First-principles data

* amorphous HfO2 with 6.7×10¹⁴ OH/cm², reaction O-H* + HfCp(NMe2)3 → O-Hf(C5H5)(NMe2)2* + HNMe2 (HfCp(NMe2)3 = (cyclopentadienyl)tris(dimethylamido)hafnium) at a full inhibitor layer of pivalic acid (bound by tBuCOOH + OH* → C5H9O2* + H2O; 3.3 per nm²), less one molecule per cell,, in-plane cell area 1.19 nm²: r2SCAN+rVV10 (remark: one patch of a glass that a learned potential made) reacting H-N distance at the transition state 1.34 Å, reacting Hf-O distance at the transition state 2.30 Å, reacting O-H distance at the transition state 1.19 Å, reacting Hf-N distance at the transition state 2.29 Å
* amorphous InGaZnO4 with 6.9×10¹⁴ OH/cm², reaction O-H* + Hf(NMe2)4 → O-Hf(NMe2)3* + HNMe2 (Hf(NMe2)4 = tetrakis(dimethylamido)hafnium) at a full inhibitor layer of (dimethylamino)trimethylsilane (bound by SiMe3(NMe2) + H* → SiC3H9* + C2H7N; 3.4 per nm²), in-plane cell area 1.16 nm²: r2SCAN+rVV10 (remark: a surface atom is drawn up, over an unknown barrier; an unconfirmed saddle; one patch of a glass that a learned potential made; the slab has a lower form) reacting H-N distance at the transition state 1.33 Å, reacting Hf-O distance at the transition state 2.40 Å, reacting O-H distance at the transition state 1.22 Å, reacting Hf-N distance at the transition state 2.23 Å
* amorphous SiO2 with 4.1×10¹⁴ OH/cm², reaction O-H* + Hf(NMe2)4 → O-Hf(NMe2)3* + HNMe2 (Hf(NMe2)4 = tetrakis(dimethylamido)hafnium) at a full inhibitor layer of butanoic acid (bound by nPrCOOH + OH* → C4H7O2* + H2O; 3.4 per nm²), in-plane cell area 1.45 nm²: r2SCAN+rVV10 (remark: an unconfirmed saddle; one patch of a glass that a learned potential made; the slab has a lower form) reacting H-N distance at the transition state 1.62 Å, reacting Hf-O distance at the transition state 3.97 Å, reacting O-H distance at the transition state 1.07 Å, reacting Hf-N distance at the transition state 2.23 Å
* Ru (0001), bare, reaction [C4H9O3P]H* + HfCp(NMe2)3 → [C4H9O3P]Hf(C5H5)(NMe2)2* + HNMe2 (HfCp(NMe2)3 = (cyclopentadienyl)tris(dimethylamido)hafnium) at a full inhibitor layer of butylphosphonic acid (bound by BuPO3H2 → PC4H10O3* + ½ H2; 5.7 per nm²), less one molecule per cell,, in-plane cell area 1.57 nm²: r2SCAN+rVV10 (remark: an unconfirmed saddle; the reference layer relaxed to a lower form) reacting H-N distance at the transition state 1.02 Å, reacting Hf-O distance at the transition state 2.80 Å, reacting O-H distance at the transition state 2.09 Å, reacting Hf-N distance at the transition state 2.32 Å
* amorphous Al2O3 with 7.2×10¹⁴ OH/cm², reaction [C4H9O3P]H* + Mo(NtBu)2(NMe2)2 → [C4H9O3P]Mo(NtBu)2(NMe2)* + HNMe2 (Mo(NtBu)2(NMe2)2 = bis(tert-butylimido)bis(dimethylamido)molybdenum) at a full inhibitor layer of butylphosphonic acid (bound by BuPO3H2 + OH* → PC4H10O3* + H2O; 5.4 per nm²), in-plane cell area 1.11 nm²: r2SCAN+rVV10 (remark: one patch of a glass that a learned potential made; the reference layer relaxed to a lower form; the slab has a lower form) reacting H-N distance at the transition state 1.32 Å, reacting Mo-O distance at the transition state 3.92 Å, reacting O-H distance at the transition state 1.19 Å, reacting Mo-N distance at the transition state 2.09 Å
* bare Mo(110), reaction [C6H5N]H* + Hf(NMe2)4 → [C6H5N]Hf(NMe2)3* + HNMe2 (Hf(NMe2)4 = tetrakis(dimethylamido)hafnium) at a full inhibitor layer of aniline (bound by aniline → C6H6N* + ½ H2; 2.6 per nm²), 1.54 nm² cell: r2SCAN+rVV10 shorter forming-or-breaking H-N distance at the TS 1.29 Å, longer of the two H-N distances involved in the reaction at the transition state 1.41 Å, shorter forming-or-breaking Hf-N distance at the TS 2.32 Å, longer of the two Hf-N distances involved in the reaction at the transition state 2.34 Å
* hydroxylated monoclinic ZrO2(-111), with 4.5 bridging OH per nm², reaction O-H* + Hf(NMe2)4 → O-Hf(NMe2)3* + HNMe2 (Hf(NMe2)4 = tetrakis(dimethylamido)hafnium) at a full inhibitor layer of butanethiol (bound by BuSH + OH* → C4H9S* + H2O; 3.0 per nm²), less one molecule per cell,, 1.33 nm² cell: r2SCAN+rVV10 (remark: an unconfirmed saddle) reacting H-N distance at the transition state 1.56 Å, reacting Hf-O distance at the transition state 2.40 Å, reacting O-H distance at the transition state 1.07 Å, reacting Hf-N distance at the transition state 2.21 Å
* Cu2O(100) with 5.6×10¹⁴ cm⁻² bridging OH (copper native oxide model), reaction O-H* + Hf(NMe2)4 → O-Hf(NMe2)3* + HNMe2 (Hf(NMe2)4 = tetrakis(dimethylamido)hafnium) at a full inhibitor layer of ethanol (bound by EtOH + OH* → C2H5O* + H2O; 5.6 per nm²), less one molecule per cell,, in-plane cell area 1.43 nm²: r2SCAN+rVV10 reacting H-N distance at the transition state 1.11 Å, reacting Hf-O distance at the transition state 3.00 Å, reacting O-H distance at the transition state 1.45 Å, reacting Hf-N distance at the transition state 2.20 Å
* amorphous Si3N4 with 4.3 NH2 and 4.3 NH per nm², reaction N-H* + Hf(NMe2)4 → N-Hf(NMe2)3* + HNMe2 (Hf(NMe2)4 = tetrakis(dimethylamido)hafnium) at a full inhibitor layer of CF3COOH (bound by CF3COOH + NH2* → C2O2F3* + NH3; 3.4 per nm²), 1.16 nm² cell: r2SCAN+rVV10 (remark: one patch of a glass that a learned potential made; the slab has a lower form) shorter forming-or-breaking H-N distance at the TS 1.27 Å, longer of the two H-N distances involved in the reaction at the transition state 1.38 Å, shorter forming-or-breaking Hf-N distance at the TS 2.22 Å, longer of the two Hf-N distances involved in the reaction at the transition state 3.91 Å